crystal & symmetry & case & observed & theory & remark & calculated band gap [eV] \\
\hline
Sn3SeS5 & R3 & -1.5% uniaxial strain along [11-20] & - & rVV10 & - & 0.78 \\
AlBN2 & R3m & +2.25% shear strain between [1-100] and [0001] & - & GW (G0W0@PBEsol) & - & 4.03 \\
B2 MnPd & - & +3.6% [110]/[001] shear strain & unstrained MnPd (P4/mmm): band gap 0 eV (metallic, no gap) & PBEsol+SOC & not the ground state & 0.00 \\
TaTiW & Imma, orthorhombic & with the lattice vectors of ZrTiW & - & DFT-HSE06 & - & 0.00 \\
palladium tetrafluoride (PdF4) & Fdd2, orthorhombic & - & - & DFT-HSE06 & doubtful & 3.09 \\
Mg2Cd2STe3 & Cm & -2.4% biaxial strain in the (001) plane & - & DD-r2SCANH & - & 2.53 \\
CaYPt2 & P4/mmm, tetragonal & ε_[001] = +0.75%, uniaxial & - & DFT-PBEsol & - & 0.00 \\
Au2Al & P63/mmc, hexagonal & - & Au2Al (phase not stated): band gap 0 eV (metallic, no gap) & DFT-HSE06 & doubtful: it relaxed to a cell whose proportions differ from the given one's by over 8% & 0.00 \\
H5NBr2 & Imm2, orthorhombic & - & - & HSE06+D3 & - & 5.68 \\
Pt3Ga & Fmmm, orthorhombic & - & - & DFT-HSE06 & - & 0.00 \\
CsNa2LaBr6 & R3, rhombohedral & - & - & DFT-HSE06 & - & 5.58 \\
ordered CaAuAs0.5P0.5 & P3m1, trigonal & +3.6% [0001]/[11-20] shear strain & - & DFT-HSE06 & doubtful & 0.00 \\
ordered In0.25Al0.75N & Pm, monoclinic & - & - & DD-RSH-CAM & - & 3.86 \\
D019 Fe3Ga & P63/mmc & +1.6% biaxial strain in the (10-10) plane & - & PBEsol+DMFT & - & 0.00 \\
Cr6MnCoSn4 & I4mm, tetragonal & - & - & PBEsol+SOC & doubtful & 0.00 \\
ordered AlP0.6Sb0.4 & I-4m2, tetragonal & - & - & HSEsol & - & 1.28 \\